First-principles data

Crystal, Space group, Case, Method, Remark, Result
AlB2As3, Fmm2, -, LDA, -, E_f 0.47 eV per atom
manganese diselenide (MnSe2), Pa-3, (001) in-plane biaxial strain of +1%, MACE-MPA-0 (machine-learned potential), not the ground state, atomic volume 19.3 Å3/atom
Ag2FBr, Amm2, at a pressure of 8 GPa, PBEsol, -, atomic volume 16.4 Å3/atom
Ga4PAs2Sb, I-42m, -, PBE, -, G_Hill 38.88 GPa; Young's modulus E in the Hill approximation 95.41 GPa; elastic modulus C11 95.79 GPa; elastic modulus C12 39.13 GPa; elastic modulus C13 39.89 GPa
AgNiCu2, R3m, -, PBE, doubtful: it includes the strain energy of another functional's geometry, E_f 0.16 eV per atom
ZrTiS2Se2, -, sheet, PBEsol, doubtful, DOS near EF (about ±0.2 eV) 0.132 states/eV per atom
ZrNbCN, P4/mmm, -, PBEsol, -, compression modulus 285 GPa
BaMnPBi, I4/mmm, -, SevenNet-0 (machine-learned potential), -, atomic volume 27.8 Å3/atom